Simulation summary

[r2SCAN+rVV10 on r2SCAN geometries] an extra Ni atom in organosilicate glass (SiCOH) with two methyl groups to three Si, charge +2, Fermi level at mid-gap, mean over cells' lowest sites (remark: not checked against measurements; the glass is a bond-switching model): E_sol vs. bulk Ni = 4.48 eV, E_sol (ref. free Ni atom) = -0.37 eV
[HSE06 on r2SCAN geometries] non-crystalline In2O3, O atom (bonded to 3 In; 3.42 Å from the defect) at interstitial H (charge +1; as a hydroxyl; nearest metals In at 2.5 Å, In at 2.6 Å, In at 2.7 Å, In at 2.8 Å and In at 3.0 Å) (remark: such values missed their lab check; a learned potential made the glass): electric quadrupole coupling constant C_Q of the O-17 nucleus = 5.90 MHz
[r²SCAN] W substitution for Si at the (114)[1-10] symmetric tilt GB in C11b-type WSi2, substituting for Si 0.2 Å from the boundary plane, one antisite atom per 0.82 nm² (remark: not checked against measurements): solute binding energy relative to a substitutional site in bulk WSi2, negative if bound = -3.24 eV
[rev-vdW-DF2] SiCl3/Rh(111) (remark: this method missed its lab check): formation energy referenced to gas-phase HCl, SiH4 and H2 = -4.22 eV
[r2SCAN with semicore states] amorphous phase of In-Ga-Zn-O with 2:1:1 cation stoichiometry, In atom (bonded to 6 O at 2.11 to 2.21 Å), defect-free, quenched sample 5 (remark: such values missed their lab check, which had only other elements; a learned potential made the glass): ¹¹⁵In C_Q = 122 MHz
[TASK on r2SCAN geometries] SiGe (F-43m) with N on 1.56% of the Ge sites (3.7×10²⁰ cm⁻³), ordered alloy, periodic array of neutral dopants, at the undoped r2SCAN lattice, site symmetry 3m, no spin-orbit coupling (remark: not checked against measurements): CB velocity ratio (doped/undoped, corrected for zone folding, at the EF expected for 1 e⁻ per dopant) = 0.76, spectral weight of the unfolded conduction band at the level corresponding to one electron per dopant = 56 %, N-derived fraction of the conduction band (CB) at the nominal Fermi level for one electron per impurity = 1.4 %, host CB weight on the substitution site before doping (at EF for one electron per dopant) = 0.8 %
[r2SCAN+rVV10] SiO2 (amorphous, 4.1 surface OH per nm²), F atom (bonded to Si of the surface) of reacted F2 (split into F (on Si) and FHO (with OH from the slab, with no bond to the surface)), coverage 0.69 per nm² (remark: one small patch, and a learned potential made the glass; the surface is metastable, as it has a lower form; other products may be lower): adsorbate–substrate bond distance d(F–Si) = 1.57 angstrom, height h above the top non-H atom of the adsorbate-free slab = -0.4 angstrom
[r2SCAN on r2SCAN+rVV10 geometries] Si(100)-2×1 surface saturated with H–Si–Si–NH2 dimers, all oriented the same way within a row, Cl atom (bonded to Mo; one of 2 alike) of intact adsorbed MoO2Cl2, coverage 0.85 per nm² (remark: at best metastable, as a reacted form is lower): atoms-in-molecules (AIM) charge on Cl in the ground state = -0.61 e, Q_Bader of Cl (final state, incl. core-hole charge) = 0.05 e, screening electrons gained by the adsorbate with the core hole (Bader count, which overstates charge transfer) = 0.18, CLS_max − CLS_min for Cl 2p3/2 over like atoms (initial state) = 0.32 eV
[optB88-vdW//rev-vdW-DF2] the reaction CH2CC* → CH2* + C2* on Si-terminated hexagonal MoSi2(10-11) (remark: not checked against measurements): energy of reaction with all species adsorbed separately = 0.16 eV
[PBE0-D3(BJ)/SMD//B3LYP-D4 with no outer waters and a literature proton hydration energy] dissociation of aqueous C4H14N3⁺ into H⁺ and C4H13N3, ligand, in any protonation state: diethylenetriamine (remark: the same calculation in ωB97M-V/SMD missed its lab check; the method's mean absolute error on like measurements is 3.8 log units): negative base-10 logarithm of the acid dissociation constant at 25 °C = 12.9
[rev-vdW-DF2] CH3CNCH2 adsorbed on the Al/Ir termination of IrAl(110) (remark: this method missed its lab check): formation energy referenced to gas-phase CH4, NH3 and H2 = 3.11 eV
[r2SCAN+rVV10] amorphous SiBCN containing 8 atomic percent hydrogen (modeled as Si28B24N54C8H10), reaction B-C + NH3 → B-NH2 + H-C of one molecule with one B-C bond, lowest found in a search over such bonds (remark: barely checked against measurements; the glass is a bond-switching model; this glass's gap and easiest reactions may be those of defects; probably about 0.2 eV too low, to judge by coupled cluster on molecules): transition state energy ETS (referenced to the free gas and pristine glass) = -0.25 eV
[optB88-vdW//rev-vdW-DF2] reaction Ru(Cp)* → Ru(cyclo[CCHCHCHCH])* + H* on Al-terminated RuAl(100) (remark: the same calculation in rev-vdW-DF2 missed its lab check): activation energy from the adsorbed reactant = 2.35 eV
[scalar-relativistic r2SCAN] single gas-phase pair of neutral Kr and I atoms, lowest electronic state found: HOMO level at 2.2 Å separation = -4.31 eV, HOMO level at 2.4 Å separation = -5.38 eV, HOMO level at 2.6 Å separation = -6.24 eV, HOMO level at 2.8 Å separation = -6.60 eV, HOMO level at 3 Å separation = -6.70 eV, HOMO level at 3.25 Å separation = -6.80 eV
[HSE] YAG (Y3Al5O12), W_Al center, on the 16a site with 6 O neighbours at a mean 1.92 Å: shortest W–O bond length, q = +3 = 1.90 angstrom, displacement of W from the lattice site in charge state +3 = 0.00 angstrom, shortest W–O bond length, q = +2 = 1.92 angstrom, displacement of W from the lattice site in charge state +2 = 0.00 angstrom, shortest W–O bond length, q = +1 = 2.00 angstrom, displacement of W from the lattice site in charge state +1 = 0.00 angstrom
[scalar-relativistic PBE0] an isolated pair of neutral Se and Kr atoms, lowest electronic state found, relative to the separate atoms (remark: not checked against measurements): interatomic potential energy U(r) at r = 1.3 Å = 47.40 eV, interatomic potential energy U(r) at r = 1.4 Å = 31.55 eV, interatomic potential energy U(r) at r = 1.5 Å = 20.91 eV, interatomic potential energy U(r) at r = 1.6 Å = 13.81 eV, interatomic potential energy U(r) at r = 1.8 Å = 6.022 eV, interatomic potential energy U(r) at r = 2 Å = 2.736 eV